First-principles data

At the rev-vdW-DF2 level, a sheet of MnPSe3 (C2/m) (1 layer) shows a net magnetic moment of 0.91 μB/atom.
At the PBEsol level, a (100)-oriented LaCoSi surface (#129) (t_film = 10.0 Å) shows a mean distance to the nearest neighbour of 2.450 Å, a distance between the film's outermost nuclei of 8.376 Å and a shortest distance between two atoms of 2.232 Å.
According to HSE06, a two-dimensional crystal of SnO (tin monoxide) has an electron affinity of 2.05 eV.
At the LDA level, a (100)-oriented slab of NiSi (nickel monosilicide) (thickness ≈ 10 Å) shows a work function of 5.02 eV.